Computed values

| Compound | Symmetry | System | Method | Work function [eV] |
|---|---|---|---|---|
| titanium rhodium germanide (TiRhGe) | P63/mmc | (11-20) surface plane, slab thickness = 8.6 Å | r2SCAN+D3(BJ) | 4.46 |
| barium iridium tin germanide (BaIrSnGe) | P4/nmm | (100) surface plane, slab thickness = 4.2 Å | HSE06 | 4.11 |